Computed values

optB88-vdW//rev-vdW-DF2 gives the reaction Mo(N(CH3)2)2* + H* → Mo(N(CH3)2)* + HN(CH3)2* on Mo(321) (remark: the same calculation in rev-vdW-DF2 missed its lab check; the saddle is only one stage's, and another may be higher; DFT didn't follow the whole path) an activation barrier from reactants adsorbed at infinite separation of 1.60 eV.

ωB97X-D3(BJ) predicts that the transition state for HfI₄ + SiH₃NHSiH₃ → Hf(N(SiH₃)₂)I3 + HI in the gas phase (singlet path; second reactant: a molecular model of an imide bridge; surface modeled: silicon nitride) (remark: another of the model's groups binds in the highest saddle, which may lie too low) has a breaking Hf–I bond length of 3.08 Å, a Mayer bond order for the Hf-I bond being cleaved of 0.45, a breaking H–N bond length of 1.74 Å, a Mayer bond order for the H-N bond being cleaved of 0.09, a length of the developing hafnium–nitrogen bond of 2.11 Å and a MBO of the forming Hf–N bond of 0.78.